ordered Hf0.5Zr0.5I3 (P31m); r2SCAN+rVV10; theoretical density: 5.63 g/cm3; E_hull (compound itself excluded from the hull): -3 meV atom⁻¹; atomization energy per atom: 3.73 eV per atom
BiBe2Ni4Te (P4/nmm); r2SCAN+rVV10; theoretical density: 8.29 g/cm3; E_hull (compound itself excluded from the hull): 70 meV atom⁻¹; atomization energy per atom: 4.28 eV per atom; electronic density of states at the Fermi level N(EF): 0.49 per eV per atom
CoLiF4 (Pnc2); r2SCAN+U; theoretical density: 3.76 g/cm3; E_hull (compound itself excluded from the hull): -18 meV atom⁻¹
Lu2Ge2As2Se3 (P-3m1); r2SCAN+D4; theoretical density: 6.26 g/cm3; E_hull (compound itself excluded from the hull): 86 meV atom⁻¹
UOS (P4/nmm); r2SCAN+rVV10; theoretical density: 9.61 g/cm3; atomization energy per atom: 6.80 eV per atom; vs experiment: density = 9.6 g/cm³ (X-ray)
IrBiCa2O6 (R-3); r2SCAN meta-GGA; theoretical density: 7.09 g/cm3; E_hull (compound itself excluded from the hull): 100 meV atom⁻¹; atomization energy per atom: 4.95 eV per atom
TlMnY (P-62m); r2SCAN meta-GGA; theoretical density: 8.10 g/cm3; E_hull (compound itself excluded from the hull): 37 meV atom⁻¹; atomization energy per atom: 3.44 eV per atom; electronic density of states at the Fermi level N(EF): 0.19 per eV per atom
HgKCs3Se3 (P31c); r2SCAN+rVV10; theoretical density: 4.69 g/cm3; atomization energy per atom: 2.63 eV per atom
Co2Rb2O5 (C2/m); r2SCAN+rVV10; theoretical density: 4.48 g/cm3; E_hull (compound itself excluded from the hull): 127 meV atom⁻¹; atomization energy per atom: 4.21 eV per atom
BaSiB2O6 (P21/c); r2SCAN meta-GGA; theoretical density: 4.14 g/cm3; atomization energy per atom: 6.49 eV per atom
TcP2O7 (P2_1); r2SCAN meta-GGA; theoretical density: 3.42 g/cm3; atomization energy per atom: 5.43 eV per atom
GaCu2TlSe4 (Pmn2_1); r2SCAN meta-GGA; theoretical density: 6.28 g/cm3; E_hull (compound itself excluded from the hull): 25 meV atom⁻¹; atomization energy per atom: 3.28 eV per atom; electronic density of states at the Fermi level N(EF): 0.01 per eV per atom